hexagonal Mg2PtIn (P6_3/mmc), (20-23)-oriented surface | r²SCAN | E_vac − E_F 3.7 eV
hexagonal AlTa4S8 (P6_3/mmc) | r²SCAN | ΔE_f -1.3 eV atom⁻¹
hexagonal Mn2W3N5 (P-6m2) | r²SCAN | maximum atomic magnetic moment μ_max 3.79 μB | magnetisation μ_0M 0.00 T | Fermi-level spin polarization magnitude 0.00 % | energy gain of the FM state over the most stable alternative spin configuration -230 meV per magnetic atom
monoclinic CsTlCuVTe4 (Cc) | r²SCAN+rVV10 | ΔE_f -0.5 eV atom⁻¹
monoclinic Li2B6O9F2 (Cc), (13-1)-oriented surface | r²SCAN (remark: perhaps lowered by a distortion) | surface energy 0.6 J m-2
tetragonal germanium (P4_32_12) | HSE | computed minimum direct energy gap 0.96 eV | computed energy gap including spin-orbit interaction 0.92 eV
triclinic RbV4O10 (P-1), (001)-oriented surface | r²SCAN | E_vac − E_F 5.3 eV
zircon-type lutetium arsenate | r²SCAN | shear modulus 68 GPa | Young's modulus (Y) 177 GPa
Pb4Zr9N6 (P-3m1) | r²SCAN | mean atomic volume 17 Å^3/atom
AgMgAuHfO4 (Pmma) | r²SCAN | mean atomic volume 14 Å^3/atom
NdVO4 (P21/c) | r²SCAN | ΔE_f -3.2 eV atom⁻¹
hexagonal Zr5Al3C (P6_3/mcm) | r²SCAN | shear modulus 69 GPa | Young's modulus (Y) 171 GPa
monoclinic Hf2CI2 (P2_1/m) | r²SCAN+rVV10 | ΔE_f -1.0 eV atom⁻¹
tetragonal ScFePd2 (I4/mmm), (112)-oriented surface | r²SCAN | E_vac − E_F 3.9 eV
tetragonal NaAlTe2 (I4/mcm) | HSE | computed minimum direct energy gap 2.03 eV | computed energy gap including spin-orbit interaction 1.92 eV
InPaO4 (P2/c) | r²SCANh | computed minimum direct energy gap 4.56 eV | mass density 8.91 g cm⁻³